First-principles data

At the PBEsol level, TaWCSi (R3m) (on the lattice of TaNbCSi) shows a mean density of states in a window of roughly ±0.2 eV centred on E$_F$ of 0.735 states/eV per atom and an average Fermi velocity of 4.065 10⁵ m/s.
According to PBEsol, CsLiCu2I6 (I-4m2) (at 1.5 GPa) has a calculated electronic band gap of 0.00 eV.
At the SevenNet-l3i5 (machine-learned potential) level, AlAuSb4O12 (No. 10) (remark: without LO-TO splitting) shows an ω$_{max}$(Γ) of 645 1/cm.
According to HSE06@PBE, Al$_3$As$_2$Sb (Imm2) has a calculated electronic band gap of 1.65 eV.
At the WC level, InGa$_2$Al$_2$N$_5$ (R3m) (-2.4% biaxial strain in the (11-20) plane) shows a calculated electronic band gap of 1.14 eV.
According to MS2, LiPdGa$_6$ (P4/mmm) has a calculated electronic band gap of 0.00 eV.
According to PBE, magnesium metasilicate (Pnma) has an E − E(P21/c) of 214.6 meV per atom.
According to PBEsol, SnSi$_4$Ge$_5$ (Cm) (+2.4% uniaxial strain along [001], other dimensions held) has a strain energy of 6.094 meV per atom and a uniaxial stress (+ tensile, − compressive) of 3.593 GPa.
At the PBE level, Pb$_4$SSe$_2$Te (P3m1) (on the lattice of Hg4SSe2Te) shows a mean density of states in a window of roughly ±0.2 eV centred on E$_F$ of 0.406 states/eV per atom.
According to PBE+D3(BJ), InTe (Fm-3m) (-3% uniaxial strain along [001], other dimensions held) has a mean density of states in a window of roughly ±0.2 eV centred on E$_F$ of 0.456 states/eV per atom, an average Fermi velocity of 9.841 10⁵ m/s and a uniaxial stress (+ tensile, − compressive) of -3.526 GPa.
According to SevenNet-l3i5+D3(BJ) (machine-learned potential), 2H-WSe2 (P63/mmc) (+1% biaxial strain in the (0001) plane) has a strain energy of 2.725 meV per atom and an average in-plane normal stress (+ tensile, − compressive) of 2.154 GPa.
According to PET-OMat-S (machine-learned potential), WMoSi$_4$ (P2) (+1.5% biaxial strain in the (001) plane) has a strain energy of 6.229 meV per atom and an average in-plane normal stress (+ tensile, − compressive) of 4.693 GPa.
At the LDA level, SnGe$_2$N$_4$ (Imma) (+1.5% biaxial strain in the (001) plane) shows a harmonic mean of the directional hole effective masses of 0.736 m_e.
According to PBEsol, SrCaRu$_2$O$_6$ (I$\bar{4}$2m) (+3% uniaxial strain along [110], other dimensions held) has an average nearest-neighbor distance of 2.077 Å, a shortest O–neighbor distance in the first coordination shell of 1.963 Å and a longest O–neighbour distance in the first coordination sphere of 2.024 Å.
At the PBEsol level, Al$_4$P$_3$As (R3m) (-0.5% uniaxial strain along [11-20]) shows a harmonic mean of the directional hole effective masses of 0.418 m_e, a strain energy of 0.210 meV per atom and a uniaxial stress (+ tensile, − compressive) of -0.597 GPa.
At the PBEsol level, h-YFO (P6$_3$/mmc) (remark: not the ground state) shows a net magnetization of 0.83 Bohr magnetons per atom.
At the PBE level, Pb$_2$HfTiO$_6$ (Pmm2) (remark: without LO-TO splitting) shows an ω$_{max}$(Γ) of 702 1/cm.
At the PBEsol level, dilead trioxide (Cmcm) (+2% uniaxial strain along [100]) shows a strain energy of 3.308 meV per atom and a uniaxial stress (+ tensile, − compressive) of 3.693 GPa.
At the rigid-ion Morse (force field) level, GeSiO$_4$ (Cmmm) (-2% uniaxial strain along [100]) shows a mean atomic volume of 8.8 Å³/atom.
At the Stillinger-Weber (force field) level, Hg$_3$ZnCdSeTe$_4$ (Cm) (+2.4% biaxial strain in the (010) plane) shows a strain energy of 8.299 meV per atom and an average in-plane normal stress (+ tensile, − compressive) of 1.722 GPa.
At the AM05 level, LiCaP (P$\bar{6}$2m) (+2% biaxial strain in the (0001) plane, other dimensions held) shows an electron effective mass of 0.36 m_e.
According to GFN1-xTB (tight binding), α-trisilicon tetranitride (P31c) has an electron effective mass of 0.85 m_e. Experiment gives Si3N4 (amorphous) an electron mass of 0.5 m_e (film, approximate value).
According to r²SCAN, Cd2SSe (P3m1) has a mean atomic volume of 27.2 Å³/atom.
At the PET-OMat-S (machine-learned potential) level, TaZn$_2$ (Fd$\bar{3}$m) (-0.5% uniaxial strain along [111]) shows a mean atomic volume of 14.9 Å³/atom.